DFT results

Calculations on the etch step (*O)3SiF + HF(g) + H2O(g) → (*O)2SiF2 + *OH + H2O(g) (HF breaking the Si-O back bond, with H2O as the proton's relay) on a-SiO2 (1.4 free OH nm⁻²) (cleavage of the 1.66 Å bond of the Si initially coordinated by F at 1.58 Å and O at 1.62, 1.64 and 1.66 Å, cell area 1.45 nm²) with HSE06-D3(BJ)//r2SCAN+rVV10 (remark: one patch of a glass that a learned potential made; one site of one small amorphous model; other bonds change too; the surface is metastable, as it has a lower form) yield a computed band gap Eg of the thin slab after reaction (surface states included, any gas-phase product removed) of 6.85 eV, a vacuum-aligned highest occupied level of the product slab, free of gaseous products of -8.62 eV and a position of the slab's lowest empty electronic level after the step and loss of any gaseous product (vacuum level set to zero) of -1.77 eV.

Calculations on the etch step (*N)3Si(NH2) + HF(g) + HF(g) → (*N)2SiF(NH2) + *NH + HF(g) (HF breaking the Si-N back bond, with a second HF as the proton's relay) on amorphous Si3N4 surface terminated with 4.3 NH2 and 4.3 NH per nm² (Si site with initial Si-N bond lengths of 1.72, 1.75, 1.77 and 1.77 Å, cleavage of the 1.77 Å bond, 1.16 nm² surface cell) with HSE06-D3(BJ)//r2SCAN+rVV10 (remark: its edge-sharing tetrahedra may be unusually reactive; one patch of a glass that a learned potential made; one site of one small amorphous model; the surface is metastable, as it has a lower form) yield a computed band gap Eg of the thin slab after reaction (surface states included, any gas-phase product removed) of 4.51 eV, a vacuum-aligned highest occupied level of the product slab, free of gaseous products of -5.34 eV and a position of the slab's lowest empty electronic level after the step and loss of any gaseous product (vacuum level set to zero) of -0.83 eV.

Calculations on the etch step (*GeH)(*Si)2SiH + H2O(g) → (*GeH)(*Si)SiH(OH) + *SiH (H2O breaking the Si-Si back bond) on dimerized Si0.5Ge0.5(100)-(2×1) with all dimer atoms singly capped by hydrogen (target Si bound before the step to H at 1.49 Å, Ge at 2.46 Å and two Si neighbours at 2.35 and 2.36 Å, 2.36 Å bond severed, in-plane cell area 1.22 nm²) with HSE06-D3(BJ)//r2SCAN+rVV10 (remark: its k-points omit Γ, so the gap may be too wide; one random arrangement of the alloy) yield a computed pre-reaction bandgap of the thin slab with surface states of 2.07 eV, a highest occupied orbital energy of the initial slab on the absolute vacuum scale of -5.27 eV, an E_LUMO (slab, before reaction, vs. vacuum) of -3.20 eV, a computed transition-state bandgap of the thin slab with surface states of 1.94 eV and a computed E_gap (thin slab, incl. surface states, products adsorbed) of 2.15 eV.

Calculations on the etch step (*Si)GeBr3 + HCl(g) → *SiH + GeBr3Cl(g) (HCl breaking the last Ge-Si back bond) on Si(111) with a monolayer of H (one on each outermost Si atom) (1.15 nm² surface cell) with HSE06-D3(BJ)//r2SCAN+rVV10 (remark: its k-points omit Γ, so the gap may be too wide) yield a computed pre-reaction bandgap of the thin slab with surface states of 1.85 eV, a highest occupied orbital energy of the initial slab on the absolute vacuum scale of -5.91 eV, an E_LUMO (slab, before reaction, vs. vacuum) of -4.06 eV, a computed transition-state bandgap of the thin slab with surface states of 1.31 eV, a computed band gap Eg of the thin slab after reaction (surface states included, any gas-phase product removed) of 1.85 eV and a vacuum-aligned highest occupied level of the product slab, free of gaseous products of -5.27 eV.

Calculations on the etch step (*Ge)3GeH + H2O(g) → (*Ge)3Ge(OH) + H2(g) (H2O replacing H) on Ge(111), with one H on each top Ge atom (1.25 nm² cell) with HSE06-D3(BJ)//r2SCAN+rVV10 (remark: its k-points omit Γ, so the gap may be too wide) yield a computed pre-reaction bandgap of the thin slab with surface states of 1.82 eV, a highest occupied orbital energy of the initial slab on the absolute vacuum scale of -4.88 eV, an E_LUMO (slab, before reaction, vs. vacuum) of -3.06 eV, a computed transition-state bandgap of the thin slab with surface states of 1.82 eV, a computed band gap Eg of the thin slab after reaction (surface states included, any gas-phase product removed) of 1.82 eV and a vacuum-aligned highest occupied level of the product slab, free of gaseous products of -4.94 eV.

With HSE06-D3(BJ)//r2SCAN+rVV10, we obtain for the etch step *Al + *NH2 + HF(g) + HF(g) → *Al-F + HF(g) + NH3(g) (HF turning NH2 into NH3, with a second HF as the proton's relay) on (0001)-oriented AlN whose top aluminum layer is 75% NH2-capped and 25% NH3-capped (1.00 nm² surface cell) (remark: one edge is a state of the slab's back; the polar slab has an unscreened field) a computed pre-reaction bandgap of the thin slab with surface states of 3.41 eV, a highest occupied orbital energy of the initial slab on the absolute vacuum scale of -5.89 eV, an E_LUMO (slab, before reaction, vs. vacuum) of -2.48 eV, a computed band gap Eg of the thin slab after reaction (surface states included, any gas-phase product removed) of 3.24 eV, a vacuum-aligned highest occupied level of the product slab, free of gaseous products of -6.05 eV and a position of the slab's lowest empty electronic level after the step and loss of any gaseous product (vacuum level set to zero) of -2.81 eV.

Calculations on the etch step *TiBr2 + HBr(g) → *TiBr2-Br + H (on 1 O) (HBr splitting its H-Br bond; once the site has reacted with 2 HBr) on bare anatase TiO2(101) (1.16 nm² cell) with HSE06-D3(BJ)//r2SCAN+rVV10 (remark: the reference surface relaxed to a lower form; the site starts with other ligands than the equation's) yield a computed pre-reaction bandgap of the thin slab with surface states of 2.87 eV, a highest occupied orbital energy of the initial slab on the absolute vacuum scale of -8.05 eV and an E_LUMO (slab, before reaction, vs. vacuum) of -5.17 eV.

With HSE06-D3(BJ)//r2SCAN+rVV10, we obtain for the etch step ClF3(g) → ClF2 (near the surface, with no covalent bond to it) + F (on 1 B), where the ClF2 is held as an anion (ClF3 breaking its Cl-F bond) on monolayer h-BN (1.35 nm² surface cell) a computed pre-reaction bandgap of the thin slab with surface states of 6.08 eV, a highest occupied orbital energy of the initial slab on the absolute vacuum scale of -7.01 eV, an E_LUMO (slab, before reaction, vs. vacuum) of -0.93 eV and a computed transition-state bandgap of the thin slab with surface states of 0.97 eV.